Computed values

PET-OMat-S (machine-learned potential) predicts that intermetallic EuAu3 in #225 has a volume of 22 Å³ per atom.

Stillinger-Weber (force field) gives Cd1 Hg2 S1 Te2 in #156 a minimum optical phonon frequency ω_min at the Γ point (imaginary modes negative) of 35.33 cm-1.

LAK predicts that ordered PdNiGe0.5Si1.5 in #6 ((001) in-plane biaxial strain of -1.5%, no out-of-plane cell relaxation) has a density of states N(E) averaged over approximately EF ± 0.2 eV of 0.312 states/eV per atom.

DFT (LDA) predicts that ordered Ir2Ge0.5Si0.5 in #187 (remark: doubtful: it includes the strain energy of another functional's geometry) has a heat of formation of -0.2 eV per atom.

DFT (r2SCAN) predicts that C1 Hf2 N2 Zr1 in #5 (C2-type ordering) has a density of states N(E) averaged over approximately EF ± 0.4 eV of 0.254 states/eV per atom.

DFT (LDA) gives cuprite-type Ag2O in Pn-3m (at 2 GPa) a minimum optical phonon frequency ω_min at the Γ point (imaginary modes negative) of 39.04 cm-1.

DFT (r2SCAN) gives sodium platinum carbide (Na2PtC2) in #164 a volume of 18 Å³ per atom.

DFT-PBE gives a free-standing 2D crystal of cuprous bromide (CuBr) (cell parameters taken from CuI) a minimum optical phonon frequency ω_min at the Γ point (imaginary modes negative) of -36.54 cm-1.